First-principles data

formula & case & theory & remark & result \\
\hline
F$_{2}$-adsorbed hydroxylated m-ZrO$_{2}$ ($\bar{1}$11) surface, 4.5 bridging OH groups/nm² & coverage 0.75 per nm², reacted: split into 2 × F (on Zr), 1 F-F bond opened & r²SCAN+rVV10 & - & min. d(F–Zr), adsorbate F to surface Zr 1.99 angstrom; shortest O-H···F hydrogen bond length, from surface H to acceptor F 1.56 angstrom \\
slab of Si(110) whose top-layer atoms are each capped with one H & etch step (*Si)(*SiH)2SiH + H2(g) → (*SiH)2SiH2 + *SiH (H2 breaking the Si-Si back bond), computational cell spanning 1.25 nm² in the surface plane & transition-state theory on r²SCAN+rVV10 & this method missed its lab check on barriers & log₁₀[r(1 Torr, 25 °C)/s⁻¹] for reaction from the gas phase (r per free site) -41.8; log₁₀[r(1 Torr, 250 °C)/s⁻¹] for reaction from the gas phase (r per free site) -21.9; log₁₀[r(1 Torr, 600 °C)/s⁻¹] for reaction from the gas phase (r per free site) -11.3 \\
gaseous Cr(CO)2⁻ & anion of: dicarbonylchromium & ωB97M-V//ωB97X-D3(BJ) & a ground state's spin is unsure; spin-contaminated & ground-state spin multiplicity (2S + 1) 4 \\
interstitial O$_{2}$ in amorphous In-Zn-O (In:Zn = 1:3) & at a site beside a void where it rests at charge 0 as a triplet O2 molecule, with O bonded to Zn at 2.23 Å, and O bonded to In at 2.48 Å & DFT (r2SCAN) & a learned potential made the glass; not checked against measurements, and a related check on crystals missed; one site in one model & trap depth E$_{c}$ − E$_{t}$ (0/-) 0.86 eV \\
monoclinic (P21/c) HfO2 with B on 12.5% of the cation sites and compensating vacancies on 3.12% of the O sites & stress-free, one quasi-random Hf28B4O62 cell & HSE06 on r²SCAN+rVV10 geometries & not checked against measurements & energy difference from the polar Pca2_1 phase, E − E(Pca2_1) -85.0 meV per formula unit \\
low-density a-InGaZnO$_{4}$ (ρ = 5.24 g/cm³) & Ga atom (neighbours O at 1.80, 1.82 and 1.90 Å; nearest metal Ga at 2.95 Å; 1.76 Å from the defect) with the most spin in its sphere at an O vacancy (charge +1; the missing O was bonded to 2 Ga and 1 Zn; nearest metals Ga at 1.8 Å, Ga at 1.8 Å, Zn at 2.2 Å, Ga at 3.2 Å and In at 3.4 Å) & HSE06 on r²SCAN geometries & not checked against measurements; a learned potential made the glass; this method's Ga and In couplings were 30 to 70% too small in two measured radicals; the isotropic part lacks core polarization; this form is never the stable one in HSE06 & A$_{iso}$(⁶⁹Ga) 850 MHz; ⁶⁹Ga principal HFCC (smallest in magnitude) 798 MHz; principal value of A(⁶⁹Ga) with the second-largest magnitude 803 MHz; ⁶⁹Ga HFC tensor principal value of greatest magnitude 947 MHz \\
clean Si(001)-2×1 with a single P atom at the nearest non-bonded equivalent surface site & reaction PH3(g) → PH2* + H* (dissociative adsorption) at the two atoms of one dimer (bare Si and bare Si), cell cross-section 2.36 nm² parallel to the surface & transition-state theory on r²SCAN+rVV10 & this method missed its lab check on barriers; the adsorbed state is at another site & log10(k/s⁻¹) from the adsorbed state at 400 °C 7.3; log10(k/s⁻¹) from the adsorbed state at 600 °C 8.5; log10(k/s⁻¹) from the adsorbed state at 800 °C 9.3; log10(k/s⁻¹) from the adsorbed state at 1000 °C 9.8 \\
Mo(110) with one threefold-site O atom per two top-layer Mo atoms (2×1 periodicity) & surface Mo atom (bonded to O and 10 Mo, and to N of the adsorbate; 0.9 Å below the adsorbate-free surface's top heavy atom) beside intact adsorbed HfCp(NMe2)3, surface coverage 0.89 nm⁻² & r²SCAN ΔSCF on r²SCAN+rVV10 geometries & its lab check passed, but had no case like this; at best metastable, as a reacted form is lower & Mo 3d5/2 binding energy (referenced to the Fermi level, calibrated to one measured line) 228.14 eV; binding energy offset of the molybdenum 3d5/2 photoemission peak from the substrate's own peak 0.25 eV; initial-state term of ΔE$_{B}$(Mo 3d5/2) relative to the substrate line 0.43 eV; final-state relaxation term in BE(Mo 3d5/2) − BE(substrate Mo 3d5/2) -0.18 eV \\